PBE0-D3(BJ) predicts that gaseous MnCp(CO)2(PF3) has a shortest Mn-C bond in the coordination sphere of the central atom of 1.772 Å, a longest Mn-C bond length, centre to ligand of 2.128 Å, a distance from the central Mn to the ligand P atom of 2.074 Å, an intrinsic atomic orbital charge on the central Mn of 0.41 e and a QTAIM atomic charge q(Mn) at the central atom of 0.81 e.